First-principles data

SrSc12S19 (P63/mmc), (10-10) surface; DFT-r2SCAN; IP: 5.4 eV